Computed values

Compound  Symmetry  Theory  Result
TiGeO4  Cmmm, orthorhombic  TASK  theoretical VBM–CBM gap 2.17 eV
CaNb2O4  Pbcm, orthorhombic  DFT (r2SCAN)  volumetric mass density 5.48 g/cm³; E_hull (compound itself excluded from the hull) -81 meV/atom; cohesion energy 6.67 eV atom⁻¹